{"compound": "hafnium oxide", "space_group": "Pca21, #29", "system": "complex formed by a substitutional lanthanum impurity at the hafnium site and a substitutional zirconium impurity at the hafnium site (LaHf–ZrHf), charge 0, spin 1/2, about C1 symmetry, nucleus: La with 8 O at 2.29 to 2.97 Å, part of the defect, 2.32 Å from the atom with the most spin", "method": "r²SCAN on HSE06 geometries", "remark": "a lower, rearranged state exists; the electron may be partly the host's own", "∫(ρ↑ − ρ↓) dV over the atom's Voronoi cell [electrons]": 0.033}
{"compound": "HZO", "space_group": "Pc, #7", "system": "complex formed by a substitutional tantalum impurity at the hafnium site and a substitutional yttrium impurity at the zirconium site (TaHf–YZr), polar orthorhombic phase, Hf and Zr in alternate (001) planes, charge +1, spin 1/2, about C1 symmetry, nucleus: Hf with 7 O at 2.05 to 2.21 Å, 2.16 Å from the atom with the most spin", "method": "HSE06 hybrid DFT", "remark": "a lower, rearranged state exists", "∫(ρ↑ − ρ↓) dV over the atom's Voronoi cell [electrons]": -0.018, "s-orbital spin population in the atom's PAW sphere [electrons]": -0.001, "spin-up minus spin-down p occupation in the atom's PAW sphere [electrons]": -0.001, "d-projected spin magnetization within the atom's PAW sphere [electrons]": -0.018}
{"compound": "zinc blende SiGe", "system": "substitutional nickel impurity at the silicon site (NiSi), an ordered alloy, charge -2, spin 1, about C3v symmetry, nucleus: Ge with 1 Ni at 2.33 Å and 3 Si at 2.37 Å, 2.33 Å from the atom with the most spin", "method": "r²SCAN on HSE06 geometries", "∫(ρ↑ − ρ↓) dV over the atom's Voronoi cell [electrons]": 0.000}
{"compound": "4H-silicon carbide", "system": "complex formed by a substitutional beryllium impurity at the silicon site and a substitutional chlorine impurity at the carbon site (BeSi–ClC), 4H polytype, charge 0, spin 1/2, on the hexagonal site of C and the quasi-cubic site of Si, about C1 symmetry, nucleus: Cl with 3 Si at 2.21 to 2.50 Å and 1 Be at 2.23 Å, part of the defect, 2.5 Å from the atom with the most spin", "method": "DD-PBE0 on HSE06 geometries", "∫(ρ↑ − ρ↓) dV over the atom's Voronoi cell [electrons]": 0.020}
{"compound": "tetragonal rutile tin dioxide", "system": "substitutional mercury impurity at the tin site (HgSn), charge +1, spin 1/2, about C2h symmetry, nucleus: Sn with 6 O at 2.03 to 2.09 Å, 2.03 Å from the atom with the most spin, mean of 2 alike", "method": "PBEsol on HSE06 geometries", "∫(ρ↑ − ρ↓) dV over the atom's Voronoi cell [electrons]": 0.000}
{"compound": "monoclinic zirconia", "system": "complex formed by a substitutional magnesium impurity at the zirconium site and an oxygen vacancy (MgZr–VO), charge -1, spin 1/2, on the O site with 3 Zr at a mean 2.09 Å, about C1 symmetry, nucleus: Zr with 7 O at 2.06 to 2.27 Å, 3.4 Å from the atom with the most spin", "method": "HSE06 hybrid DFT", "∫(ρ↑ − ρ↓) dV over the atom's Voronoi cell [electrons]": 0.009, "s-orbital spin population in the atom's PAW sphere [electrons]": 0.002, "d-projected spin magnetization within the atom's PAW sphere [electrons]": 0.007}
{"compound": "indium phosphide", "system": "complex formed by a substitutional nitrogen impurity at the phosphorus site and an indium vacancy (NP–VIn), charge -2, spin 1/2, about Cs symmetry, nucleus: In with 4 P at 2.53 to 2.60 Å, 6.37 Å from the atom with the most spin, mean of 2 alike", "method": "r²SCAN on HSE06 geometries", "∫(ρ↑ − ρ↓) dV over the atom's Voronoi cell [electrons]": 0.008}
{"compound": "hexagonal La2O3", "space_group": "P-3m1", "system": "Sr on La's site next to interstitial H, charge -1, spin 1/2, about Cs symmetry, nucleus: La with 7 O at 2.32 to 2.81 Å, 4.76 Å from the atom with the most spin", "method": "HSE06 hybrid DFT", "remark": "this charge is never the stable one", "∫(ρ↑ − ρ↓) dV over the atom's Voronoi cell [electrons]": 0.004, "spin-up minus spin-down p occupation in the atom's PAW sphere [electrons]": 0.001, "d-projected spin magnetization within the atom's PAW sphere [electrons]": 0.001, "f-electron spin density integrated over the atomic PAW sphere [electrons]": 0.001}
{"compound": "germanium", "system": "substitutional tantalum dopant (TaGe), at the measured lattice, charge -1, spin 1, about Td symmetry, nucleus: Ta with 4 Ge at 2.52 Å, part of the defect and with the most spin", "method": "r²SCAN on HSE06 geometries", "∫(ρ↑ − ρ↓) dV over the atom's Voronoi cell [electrons]": 1.380}
{"compound": "gallium phosphide", "system": "complex formed by a phosphorus vacancy and the hydrogen interstitial (V_P–H_i), charge -1, spin 1/2, about Cs symmetry, nucleus: Ga with 1 H at 1.59 Å and 3 P at 2.35 to 2.38 Å, 3.75 Å from the atom with the most spin", "method": "r²SCAN on HSE06 geometries", "∫(ρ↑ − ρ↓) dV over the atom's Voronoi cell [electrons]": 0.035}
{"compound": "gallium arsenide", "system": "complex formed by a substitutional zinc impurity at the gallium site and an arsenic vacancy (ZnGa–VAs), charge -1, spin 1/2, about Cs symmetry, nucleus: Ga with 3 As at 2.51 to 2.64 Å and 1 Ga at 2.88 Å, 3.55 Å from the atom with the most spin, mean of 2 alike", "method": "HSE06 hybrid DFT", "remark": "this charge is never the stable one", "∫(ρ↑ − ρ↓) dV over the atom's Voronoi cell [electrons]": 0.045, "s-orbital spin population in the atom's PAW sphere [electrons]": 0.015, "spin-up minus spin-down p occupation in the atom's PAW sphere [electrons]": 0.009, "d-projected spin magnetization within the atom's PAW sphere [electrons]": 0.007}
{"compound": "carbon", "space_group": "Fd-3m, #227", "system": "substitutional molybdenum dopant (MoC), charge +1, spin 1/2, about C2v symmetry, nucleus: Mo with 12 C at 1.85 to 2.57 Å, part of the defect and with the most spin", "method": "PBEsol on HSE06 geometries", "∫(ρ↑ − ρ↓) dV over the atom's Voronoi cell [electrons]": 0.713}